First-principles data

With GGA-PBEsol, we obtain for LiLa2CuO2S2 (P-4m2) ((100)-plane biaxial strain: +1.6%, cell clamped out of plane) a lowest optical phonon frequency at Γ (imaginary shown as negative) of 62.10 cm-1, an average high-frequency dielectric constant of 6.491 and a long-wavelength index of refraction (isotropic average) of 2.548. With MACE-MPA-0 (machine-learned potential), we obtain for AuInSn2 (P4mm) a lowest optical phonon frequency at Γ (imaginary shown as negative) of 18.68 cm-1. Calculations on TiSi4C5 (I-4) with GFN1-xTB (tight binding) yield a lowest optical phonon frequency at Γ (imaginary shown as negative) of 216.9 cm-1. Calculations on B2NP (P-4m2) (biaxially strained by -3% in the (110) plane) with r²SCAN yield a lowest optical phonon frequency at Γ (imaginary shown as negative) of 270.7 cm-1. With r2SCAN+D3(BJ), we obtain for AlSCl (P3m1) (+1.5% uniaxial strain along [1-100]) a lowest optical phonon frequency at Γ (imaginary shown as negative) of 78.59 cm-1. Calculations on In2Ga2Al3N7 (R3m) with PET-OMat-S (machine-learned potential) yield a lowest optical phonon frequency at Γ (imaginary shown as negative) of 57.08 cm-1, a directionally averaged lattice thermal conductivity κL at 300 K of 60.62 W m⁻¹ K⁻¹, an in-plane (⊥ c) lattice thermal conductivity at 300 K of 75.84 W m⁻¹ K⁻¹, a lattice thermal conductivity κL along c at 300 K of 30.18 W m⁻¹ K⁻¹ and a κl,avg (300 K, no isotope scattering) of 63.82 W m⁻¹ K⁻¹. With r²SCAN, we obtain for FeSi-type PtAl (+1.5% shear, axes [110] and [001]) a lowest optical phonon frequency at Γ (imaginary shown as negative) of 98.06 cm-1. Calculations on NiCu2Al (I4/mmm) with HSE yield a lowest optical phonon frequency at Γ (imaginary shown as negative) of 146.5 cm-1. Calculations on Cd4ZnSe2Te3 (R3m) with Stillinger-Weber (force field) yield a lowest optical phonon frequency at Γ (imaginary shown as negative) of 33.08 cm-1. Calculations on BaCuGe3 (I4mm) with MACE-MPA-0 (machine-learned potential) yield a lowest optical phonon frequency at Γ (imaginary shown as negative) of 81.23 cm-1. Calculations on YZrCu2Al2 (P-6m2) (on the lattice of YZrCu2Ga2) with HSE yield a lowest optical phonon frequency at Γ (imaginary shown as negative) of 94.46 cm-1. Calculations on Fe2CoNiPd4P4 (I-42m) (+6.75% shear, axes [100] and [001]) with r²SCAN yield a lowest optical phonon frequency at Γ (imaginary shown as negative) of 60.34 cm-1.